Hg2NbCl5 (I4mm, no. 107) by r2SCAN+rVV10 => partial DOS of Hg 5d states at EF per eV and Hg atom 0.004, partial DOS of Nb 4d states at EF per eV and Nb atom 1.00, partial DOS of Cl 3p states at EF per eV and Cl atom 0.095
La5Co2Al2 (Pbam, no. 55) by r2SCAN => partial DOS of La 5d states at EF per eV and La atom 0.52, partial DOS of La 4f states at EF per eV and La atom 0.082, partial DOS of Co 3d states at EF per eV and Co atom 0.52, partial DOS of Al 3p states at EF per eV and Al atom 0.53
Ca2Ir2InGe3 (Cm, no. 8) by r2SCAN => partial DOS of Ca 3d states at EF per eV and Ca atom 0.27, partial DOS of Ir 5d states at EF per eV and Ir atom 0.41, partial DOS of In 5s states at EF per eV and In atom 0.042, partial DOS of In 5p states at EF per eV and In atom 0.31, partial DOS of Ge 4s states at EF per eV and Ge atom 0.038, partial DOS of Ge 4p states at EF per eV and Ge atom 0.30
Ta3V8Sn (P3m1, no. 156) by r2SCAN => partial DOS of Ta 5d states at EF per eV and Ta atom 0.55, partial DOS of V 3d states at EF per eV and V atom 0.89, partial DOS of Sn 5s states at EF per eV and Sn atom 0.014, partial DOS of Sn 5p states at EF per eV and Sn atom 0.14